{"compound": "Pb₂Sb₂Te₄S", "space_group": "P3̄m1, No. 164", "system": "temperature: 600, bands: hse06, doping: 19", "method": "Boltzmann transport in two models of scattering (r²SCAN's bands fitted to HSE06's, without spin-orbit coupling)", "dual-sign Seebeck coefficient at 600 K [μV K⁻¹]": 0.0}
{"compound": "Ba4VN4", "space_group": "P-1", "system": "temperature: 600, bands: hse06, doping: 19", "method": "Boltzmann transport in two models of scattering (r²SCAN's bands fitted to HSE06's, with spin-orbit coupling)", "dual-sign Seebeck coefficient at 600 K [μV K⁻¹]": 25}
{"compound": "ordered PbSe₀.₅S₀.₅", "space_group": "R3̄m, No. 166", "system": "temperature: 600, bands: hse06, doping: 20", "method": "Boltzmann transport in two models of scattering (r²SCAN's bands fitted to HSE06's, with spin-orbit coupling)", "dual-sign Seebeck coefficient at 600 K [μV K⁻¹]": -8}